We ran r2SCAN meta-GGA on orthorhombic BaAg2Pd (Cmcm) ((100) plane strained biaxially by +1.6%) and found that its maximum distance from Pd to its first-shell neighbors is 3.336 angstrom and its strain component in the direction normal to (100) is -1.166 %.